HSE06-D3(BJ)//r²SCAN+rVV10 with a ωB97M-V cluster correction gives the etch step (*O)3SiH + HF(g) + NH3(g) → (*O)2SiHF + *OH + NH3(g) (HF breaking the Si-O back bond, with NH3 as the proton's relay) on α-cristobalite SiO2(101) with 4.9 Si-H per nm² (1.63 nm² surface cell) (remark: r2SCAN+rVV10 missed its lab check on barriers; a higher saddle may lie on the way; the saddle covers only a later part of the step) an activation barrier (from the adsorbed state) of 0.56 eV and a transition-state energy (relative to the separated reactants) of -0.29 eV.

DFT (r2SCAN) gives a-Al2O3/a-InGaZn4O7 interface with a nearby oxygen vacancy (2.6 Å into the amorphous InGaZn4O7 from interface 2, total charge +1, reaction: H in the O vacancy → the vacancy + H on a nearby anion) (remark: one path at one site in one model; not checked against measurements) a forward barrier of 1.65 eV.

scalar-relativistic Hartree-Fock gives the iron–iridium neutral-atom pair in isolation (ΔE = E_pair − ΣE_atom, lowest electronic state identified) (remark: not checked against measurements; lacks spin-orbit coupling, which matters here) an interaction energy (1.6 Å apart) of 11.31 eV, an interaction energy (1.8 Å apart) of 4.840 eV and an interaction energy (2 Å apart) of 2.063 eV.

B2GP-PLYP-D3(BJ)//ωB97X-D3(BJ) gives the gas-phase ion-pair formation e⁻ + MoCl5(NHMe) → MoCl4(NHMe)⁺ + Cl⁻ + e⁻ (remark: not checked against measurements) a thermochemical threshold energy at 0 K of 6.48 eV.

DD-RSH-CAM predicts that the point defect Mg_i in α-arsenic telluride [C2/m] (remark: a lower state may be missing; the guest may have taken a host atom's site; spin-orbit coupling matters here, and is left out; this method missed its lab check) has a transition level above valence band (+2/0) of 0.60 eV and a transition level below conduction band (+2/0) of 0.01 eV.

hybrid DFT (HSE06) gives Cl on C's site next to a vacancy of C in 4H-SiC [P63mc] (in its lowest form at each charge) (remark: its two charges lie on unlike sites or axes; not checked against measurements) a transition level above the valence band top at a hydrostatic volume change of -1.5% (+3/+2) of 1.030 eV, a transition level above the valence band top at a hydrostatic volume change of +1.5% (+3/+2) of 1.078 eV, a transition level above the valence band top at -2% biaxial strain in the (001) plane (+3/+2) of 1.291 eV, a transition level above the valence band top at +2% biaxial strain in the (001) plane (+3/+2) of 0.723 eV, a transition level above the valence band top at -1% strain under uniaxial stress along [100] in the most favourable orientation (+3/+2) of 0.931 eV and a transition level above the valence band top at +1% strain under uniaxial stress along [100] in the most favourable orientation (+3/+2) of 0.878 eV.

HSE06-D3//r²SCAN+rVV10 gives a freestanding WS2 monolayer with adsorbed WF6 (molecularly adsorbed at 0.72 per nm²) (remark: not checked against measurements) an adsorption energy (negative if bound) of -0.46 eV.

RPBE on rescaled r²SCAN geometries gives the O–vacancy complex in cubic tungsten [Im-3m] (remark: not checked against measurements) a log10 of the vacancies per host atom needed to trap half of the O (100 °C) of -42.1, a log10 of the vacancies per host atom needed to trap half of the O (400 °C) of -23.6 and a log10 of the vacancies per host atom needed to trap half of the O (800 °C) of -15.0.

DFT (r2SCAN) predicts that tetragonal (P42/nmc) ZrO2 with Si on 6.25% of the cation sites (clamped to the polar phase's (111) plane at +3% biaxial strain, in its own lowest orientation, one quasi-random Zr30Si2O64 cell) (remark: not checked against measurements; the tetragonal cell is distorted, and is tetragonal only on average) has a shortest edge of the pseudocubic cell of 5.105 Å, a middle edge of the pseudocubic cell of 5.183 Å and a longest edge of the pseudocubic cell of 5.267 Å.

PBEsol ΔSCF on r²SCAN+rVV10 geometries predicts that a C atom (bonded to 2 N, and to 3 Ru of the surface) of intact adsorbed 1,3-dimethylimidazol-2-ylidene on pristine Ru(0001) (coverage 0.99 × 10¹⁴ cm⁻²) (remark: its lab check passed, but had no case like this) has a core-level C 1s binding energy (from the Fermi level, calibrated to one measured line) of 285.46 eV.

DD-r²SCAN predicts that the point defect Hg_Si in β-silicon nitride (spin-polarized, total moment 1 μB at charge state -1 and 0 μB at charge state -2) (remark: such values missed their lab check) has an emission width at 0 K (electron capture at charge -1) of 0.52 eV and an emission width at 0 K (hole capture at charge -2) of 0.48 eV.

PBEsol + Landauer transport gives the fcc Ir(111) / one sheet of graphene / fcc Ir(111) junction (listed from the bottom up, matched at 13:16:13 surface cells, strained by up to 0.2%, each crystal's close-packed rows turned from the last one's by 14° then 14°, the two leads aligned, taking the sheet's zigzag rows) (remark: the same calculation in r2SCAN missed its lab check on sharp joins of pure metals; an idealized interface; a layer is distorted or partly rebuilt; a lower structure may exist) a specific resistance of 2.07 fΩ m², a mean electron reflection probability of 79.9 % and a Landauer conductance per area of 0.3850 ×10¹⁵ S/m².

r²SCAN-D4//ωB97X-D3(BJ) gives dissociative electron ionisation of an isolated MoHCl2 molecule giving neutral MoCl2, H⁺ and 2 outgoing electrons (remark: not checked against measurements) a thermochemical threshold energy at 0 K of 16.10 eV.

r²SCAN+rVV10 gives bis(ethylcyclopentadienyl)ruthenium adsorbed on a full inhibitor layer of 1-hexyne (bound by BuCCH → C6H9* + ½ H2; 5.6 per nm²), less one molecule per cell, on pristine TiN(100) (1.78 nm² supercell) (remark: not checked against measurements; its electronic state is in doubt) a molecular adsorption energy (negative if bound) of -0.70 eV.

HSE06 on r²SCAN geometries predicts that a Ga atom (bonded to 4 O; 3.93 Å from the defect) at an O vacancy holding one H (charge -1; as H on metal; the missing O was bonded to 1 In and 2 Zn; nearest metals Zn at 1.9 Å, Zn at 2.3 Å, Zn at 2.9 Å, In at 2.9 Å and Zn at 3.3 Å) in amorphous InGaZnO_x (In/Ga/Zn molar ratio 1/1/2) (remark: such values missed their lab check; a learned potential made the glass; it may ionize in a larger cell; metals trap two of the electrons, and in HSE06 such forms are almost never as stable as charge +1; includes a lasting rearrangement of the glass) has a quadrupole coupling C_Q of ⁷¹Ga of 18.6 MHz.

DFT (r2SCAN) predicts that an O atom (bonded to 2 In and 1 Ga at 1.84 to 2.20 Å) in amorphous In-Ga mixed oxide with a molar In-to-Ga ratio of 1:1 (quenched structure 3, no defects) (remark: such values missed their lab check; a learned potential made the glass) has a quadrupole coupling C_Q of ¹⁷O of 4.87 MHz and a field-gradient asymmetry η of 0.32.

non-spin-polarized r²SCAN+rVV10//rev-vdW-DF2 in VASP predicts that the reaction Ta(N(CH3)2)(NH)* → Ta(NH)* + N(CH3)2* on ε-TaN(10-11) (remark: the same calculation in rev-vdW-DF2 missed its lab check; these minima needn't be the lowest) has a forward barrier from the local minimum just before the transition state of 0.811 eV and a reverse barrier from the local minimum just after the transition state of 0.341 eV.

PBEsol on HSE06 geometries gives the point defect Fe_i in monoclinic hafnium oxide [P2_1/c] (charge +3, spin 3/2, about Ci symmetry, nucleus: Hf with 7 O at 2.03 to 2.23 Å, 3.01 Å from the atom with the most spin, mean of 2 alike) (remark: hardly checked against measurements for such a metal; the isotropic part lacks core polarization) an isotropic ¹⁷⁷Hf hyperfine coupling a of 5.81 MHz and an axial ¹⁷⁷Hf hyperfine coupling b (A∥ = a + 2b) of 0.56 MHz.

DFT (PBEsol) gives an N vacancy in a stack of monoclinic HfO2(001) between TaN(001) electrodes (4.2 Å inside the electrode from interface 1, at a site bonded to 6 Ta, 7.5×10¹³ per cm²) (remark: one site in one model; only its sign was checked against measurements) a shift of the electron barrier (positive if the effective work function rises) of -0.01 eV.

ωB97M-V//r²SCAN+rVV10 gives RuCp2 adsorbed on bare AlN(10-10) (molecularly adsorbed at 1.08 per nm²) (remark: not checked against measurements; partly dissociated, with a bond stretched by over 18%) an adsorption energy (negative if bound) of -1.41 eV.

r²SCAN+rVV10//rev-vdW-DF2 gives the elementary step Al(CH3)* → Al* + CH3* on the (111) surface of rhodium (remark: the same calculation in rev-vdW-DF2 missed its lab check; the slab's lower magnetic state isn't used) an activation barrier from the adsorbed reactant of 0.98 eV.

DFT (r2SCAN) predicts that a Ga atom (with a share of the trapped electrons; neighbours O at 1.84, 1.96 and 1.99 Å; nearest metal Ga at 2.46 Å; 3.64 Å from the defect) at interstitial H (charge -1; as a hydroxyl; nearest metals Zn at 2.6 Å, In at 2.6 Å, In at 2.7 Å, Ga at 3.0 Å and In at 3.4 Å) in amorphous InGaZnO4 quenched at 270 K/ps (remark: not checked against measurements; a learned potential made the glass; metals trap two of the electrons, and in HSE06 such forms are almost never as stable as charge +1; without the cell's charged background, about 0.2 eV higher per unit of positive charge; with the core hole its sign may differ) has an initial-state Ga 1s binding-energy shift (relative to its element's mean in the defect-free film) of 0.45 eV and an initial-state Ga 1s binding-energy shift (relative to the same atom without the defect) of 0.31 eV.

r²SCAN+rVV10//rev-vdW-DF2 gives CHCCHCO* dissociation to CCCHCO* + H* at the (0001) surface of cobalt (remark: not checked against measurements; its magnetic state may differ from rev-vdW-DF2's) a reaction energy (each species adsorbed separately) of 0.40 eV.

DFT (r2SCAN) gives cubic copper cobalt sulfide [Fd-3m] (cell and coordinates from the r²SCAN meta-GGA) a product ρλ of resistivity and mean free path (constant mean free path) of 20.2 ×10⁻¹⁶ Ω m².